First-principles data

HSE06 gives Rb3LuBr6 (R-3) a computed energy band gap of 5.58 eV.